{"formula": "Ti2Ni9Ir", "sg": "C2/m", "xc": "r2SCAN", "resistivity × MFP, worst axis [×10⁻¹⁶ Ω m²]": 18.4, "degree of spin polarization of the current [%]": 25}
{"formula": "Sr3PtGa3Ge2", "sg": "P-62m", "xc": "r2SCAN", "resistivity × MFP, worst axis [×10⁻¹⁶ Ω m²]": 48.0}
{"formula": "PtCu5Au2", "sg": "I4/mmm", "xc": "r2SCAN", "resistivity × MFP, worst axis [×10⁻¹⁶ Ω m²]": 11.2}
{"formula": "LaY2InC", "sg": "P4/mmm", "xc": "r2SCAN", "resistivity × MFP, worst axis [×10⁻¹⁶ Ω m²]": 164}
{"formula": "HoCoGa", "sg": "Pnma", "xc": "r2SCAN", "resistivity × MFP, worst axis [×10⁻¹⁶ Ω m²]": 38.4}
{"formula": "LaCu3Al2", "sg": "Cmcm", "xc": "r2SCAN", "resistivity × MFP, worst axis [×10⁻¹⁶ Ω m²]": 20.6}
{"formula": "Sr6Ag2Au", "sg": "P2_1/c", "xc": "r2SCAN", "resistivity × MFP, worst axis [×10⁻¹⁶ Ω m²]": 40.4}
{"formula": "Mg2Ag3Zn2", "sg": "C2/m", "xc": "r2SCAN", "resistivity × MFP, worst axis [×10⁻¹⁶ Ω m²]": 14.7}
{"formula": "Fe7Al2", "sg": "P-3m1", "xc": "r2SCAN", "resistivity × MFP, worst axis [×10⁻¹⁶ Ω m²]": 14.9, "degree of spin polarization of the current [%]": 81}
{"formula": "EuPt2Si2", "sg": "P4/nmm", "xc": "r2SCAN", "resistivity × MFP, worst axis [×10⁻¹⁶ Ω m²]": 32.4}
{"formula": "Ca2Ga3Sn", "sg": "Cm", "xc": "r2SCAN", "resistivity × MFP, worst axis [×10⁻¹⁶ Ω m²]": 26.2}
{"formula": "Fe6BC", "sg": "Pmc2_1", "xc": "r2SCAN", "resistivity × MFP, worst axis [×10⁻¹⁶ Ω m²]": 19.8, "degree of spin polarization of the current [%]": 61}